Crystal, Method, Remark, Activation energy from the adsorbed reactant [eV], Apparent activation energy relative to the gas-phase reactant [eV]
*TaF3 → *TaF2 + *F on Al3Ta(110) (Al-terminated), optB88-vdW//rev-vdW-DF2, the same calculation in rev-vdW-DF2 missed its lab check, 0.36, -3.02